First-principles data

ordered Cd₀.₅Zn₀.₅O (Pna2₁), hydrogen interstitial
functional: HSE06 hybrid DFT
ε(+1/0) − Ev: 1.58 eV
Ec − ε(+1/0): 0.02 eV

Ga2O3 (Pbcn), C on O's site, site 8d at 0.15 0.39 0.4
functional: r2SCAN with HSE06 band edges
remark: further charges may be stable
ε(+4/0) − Ev: 2.83 eV
Ec − ε(+4/0): 1.47 eV
ε(0/-1) − Ev: 2.89 eV
Ec − ε(0/-1): 1.41 eV
ε(-1/-2) − Ev: 3.80 eV
Ec − ε(-1/-2): 0.50 eV